Calculated properties

Sc₆Ga₂O [#225] by r2SCAN+rVV10 -> net magnetic moment μ 0.40 Bohr magnetons per atom
VSCl(010) [#59] by r2SCAN+D4 -> E_surf 0.40 J m⁻²
BaSiO₃ [#14] by HSE06 -> calculated energy gap 6.49 eV
MnCr2O4 [Fd-3m] by r2SCAN+U -> rigidity modulus 71 GPa, E-modulus 189 GPa